| compound | symmetry | method | computed minimum direct band gap [eV] |
|---|---|---|---|
| Sr3GeO | Pnma | HSE06 | 0.73 |